[r²SCAN with HSE06's shift] amorphous ZrO₂-TiO₂-La₂O₃ (26.8 mol% TiO₂ and 11.7 mol% La₂O₃, balance ZrO₂) (remark: a learned potential made the glass): computed optical band gap E_g from the Tauc plot = 4.45 eV, index of refraction (n) for 633 nm light = 2.202
[r2SCAN] amorphous SiO₂-La₂O₃-Al₂O₃-CaO (15.2 mol% La₂O₃, 9.8 mol% CaO and 6.7 mol% Al₂O₃, balance SiO₂) (remark: a learned potential made the glass): ε_s = 9.78
[r²SCAN with HSE06's shift] amorphous Si₀.₇₇Mg₀.₁₄Sr₀.₀₉O₁.₇₇ (remark: a learned potential made the glass): computed optical band gap E_g from the Tauc plot = 6.49 eV, index of refraction (n) for 633 nm light = 1.537
[r²SCAN+rVV10] amorphous Si₀.₈₃Al₀.₁₇OxNy (N/(N+O) = 0.54) (remark: a learned potential made the glass): density ρ = 2.877 g/cc, elastic modulus (E) = 182 GPa, average cation CN = 4.03, mean nearest-neighbour bond distance = 1.723 angstrom, energy of formation ΔE_f = -1.89 eV atom⁻¹
[r²SCAN with HSE06's shift] amorphous 86SiO2–14ZnO (mol%) (remark: a learned potential made the glass): computed optical band gap E_g from the Tauc plot = 5.66 eV, index of refraction (n) for 633 nm light = 1.502
[r²SCAN with HSE06's shift] amorphous Ag₅Sb₁₉Se₆₂Si₁₄ (remark: a learned potential made the glass): index of refraction (n) for 1550 nm light = 2.748
[r²SCAN with HSE06's shift] amorphous SiO₂-B₂O₃-Y₂O₃-Al₂O₃ (19.9 mol% B₂O₃, 11.3 mol% Y₂O₃ and 10.6 mol% Al₂O₃, balance SiO₂) (remark: a learned potential made the glass): computed optical band gap E_g from the Tauc plot = 6.80 eV, index of refraction (n) for 633 nm light = 1.605
[r²SCAN+rVV10] amorphous Si₀.₁₁C₀.₈₉ (3.020 g/cc) (remark: a learned potential made the glass): elastic modulus (E) = 486 GPa, average coordination number = 3.67, mean nearest-neighbour bond distance = 1.611 angstrom, energy of formation ΔE_f = 0.611 eV atom⁻¹, P = 8.7 GPa
[r2SCAN] amorphous Si30Ge18Te36Se16 (remark: a learned potential made the glass): ε_s = 12.8
[r²SCAN with HSE06's shift] amorphous Si61Al39 oxynitride with 17% N (remark: a learned potential made the glass): computed optical band gap E_g from the Tauc plot = 5.65 eV, index of refraction (n) for 633 nm light = 1.630
[r²SCAN with HSE06's shift] amorphous Al₂O₃-SiO₂-HfO₂ (26.6 mol% Al₂O₃ and 25.3 mol% HfO₂, balance SiO₂) (remark: a learned potential made the glass): computed optical band gap E_g from the Tauc plot = 6.22 eV, index of refraction (n) for 633 nm light = 1.675
[a learned potential] amorphous Ge18Sb11Te71: density ρ = 5.583 g/cc, atomic density (N) = 28.72 atoms/nm³, average coordination number = 2.774
[r²SCAN+rVV10] amorphous Si66Al34 oxynitride with 32% N (remark: a learned potential made the glass): density ρ = 2.820 g/cc, elastic modulus (E) = 141 GPa, average cation CN = 4.14, mean nearest-neighbour bond distance = 1.732 angstrom, energy of formation ΔE_f = -2.35 eV atom⁻¹
[r²SCAN+rVV10] amorphous BaO/Al₂O₃-doped HfO₂ (18.1 mol% BaO and 6.4 mol% Al₂O₃) (remark: a learned potential made the glass): density ρ = 7.752 g/cc, elastic modulus (E) = 105 GPa, average cation CN = 6.18, mean nearest-neighbour bond distance = 2.233 angstrom, energy of formation ΔE_f = -3.61 eV atom⁻¹
[r²SCAN with HSE06's shift] amorphous Al₀.₅₅Hf₀.₄₅OxNy (N/(N+O) = 0.42) (remark: a learned potential made the glass): computed optical band gap E_g from the Tauc plot = 3.79 eV, index of refraction (n) for 633 nm light = 2.152
[r²SCAN+rVV10] amorphous As₁₅Ge₃₇Sb₁₃Te₃₅ (remark: a learned potential made the glass): density ρ = 5.449 g/cc, elastic modulus (E) = 29.1 GPa, average coordination number = 3.07, mean nearest-neighbour bond distance = 2.643 angstrom, energy of formation ΔE_f = 0.0819 eV atom⁻¹
[r2SCAN] amorphous B₂₄Fe₇₆ (remark: a learned potential made the glass): density ρ = 7.269 g/cc, average coordination number = 12.1, mean nearest-neighbour bond distance = 2.452 angstrom, energy of formation ΔE_f = 0.00625 eV atom⁻¹
[r²SCAN with HSE06's shift] amorphous Ge44As25Se31 (remark: a learned potential made the glass): index of refraction (n) for 1550 nm light = 4.058
[r²SCAN+rVV10] amorphous Nb₂O₅-SiO₂ (48.5 mol% SiO₂, balance Nb₂O₅) (remark: a learned potential made the glass): density ρ = 3.524 g/cc, elastic modulus (E) = 60.6 GPa, average cation CN = 4.91, mean nearest-neighbour bond distance = 1.851 angstrom, energy of formation ΔE_f = -2.86 eV atom⁻¹
[r2SCAN] amorphous MgO-HfO₂-Al₂O₃ (42.9 mol% HfO₂ and 13 mol% Al₂O₃, balance MgO) (remark: a learned potential made the glass): ε_s = 14.0
[r2SCAN] amorphous Ge23Se46S31 (remark: a learned potential made the glass): ε_s = 6.63
[r²SCAN+rVV10] amorphous Zn46In26Hf15Ga13 oxide (remark: a learned potential made the glass): density ρ = 6.754 g/cc, elastic modulus (E) = 114 GPa, average cation CN = 4.96, mean nearest-neighbour bond distance = 2.052 angstrom, energy of formation ΔE_f = -2.09 eV atom⁻¹
[r²SCAN with HSE06's shift] amorphous ZnO-SnO₂-Ga₂O₃ (40.4 mol% SnO₂ and 6.4 mol% Ga₂O₃, balance ZnO) (remark: a learned potential made the glass): index of refraction (n) for 633 nm light = 2.041
[r²SCAN+rVV10] amorphous Ga₂O₃-doped ZnO (15.6 mol% Ga₂O₃) (remark: a learned potential made the glass): density ρ = 5.405 g/cc, elastic modulus (E) = 93.8 GPa, average cation CN = 4.25, mean nearest-neighbour bond distance = 1.959 angstrom, energy of formation ΔE_f = -1.68 eV atom⁻¹
[r²SCAN with HSE06's shift] amorphous Al₂O₃-HfO₂ (48.1 mol% Al₂O₃, balance HfO₂) (remark: a learned potential made the glass): computed optical band gap E_g from the Tauc plot = 5.79 eV, index of refraction (n) for 633 nm light = 1.850
[r2SCAN] amorphous In56Zn44 oxide (remark: a learned potential made the glass): ε_s = 15.2
[r2SCAN] amorphous ZrO₂-HfO₂-Ta₂O₅ (26 mol% HfO₂ and 4.2 mol% Ta₂O₅, balance ZrO₂) (remark: a learned potential made the glass): ε_s = 24.2
[r2SCAN] amorphous Ge₂₀Sb₁₉Se₃₃Te₂₈ (remark: a learned potential made the glass): ε_s = 24.5
[r²SCAN+rVV10] amorphous B42N30C28 at 3.429 g/cm³ (remark: a learned potential made the glass): elastic modulus (E) = 739 GPa, average coordination number = 4.07, mean nearest-neighbour bond distance = 1.548 angstrom, energy of formation ΔE_f = -0.172 eV atom⁻¹, P = 38 GPa
[r²SCAN with HSE06's shift] amorphous ZnO-Ga₂O₃ (31.6 mol% Ga₂O₃, balance ZnO) (remark: a learned potential made the glass): index of refraction (n) for 633 nm light = 1.935
[r²SCAN+rVV10] amorphous In₀.₉₁Sn₀.₀₉O₁.₅₄₅ (remark: a learned potential made the glass): density ρ = 6.894 g/cc, elastic modulus (E) = 114 GPa, average cation CN = 5.66, mean nearest-neighbour bond distance = 2.152 angstrom, energy of formation ΔE_f = -1.78 eV atom⁻¹
[HSE06] amorphous Si₀.₆₄Y₀.₂₈Ti₀.₀₈OxNy (N/(N+O) = 0.17) (remark: a learned potential made the glass): computed bandgap with tail states = 3.65 eV